DFT results

compound & space group & system & theory & remark & result \\
\hline
KSbSr (11$\bar{2}$0) surface & No. 194 & 11.5 Å film & HISS & doubtful: it includes the strain energy of another functional's geometry & surface energy 0.48 J/m² \\
CMg$_{2}$NTi$_{4}$ & No. 164 & - & r2SCAN & - & lattice constant a 3.074 Å; lattice constant c 14.70 Å; density 3.674 g/cm³; mean distance to the nearest neighbour 2.337 Å; shortest distance between two atoms 2.081 Å \\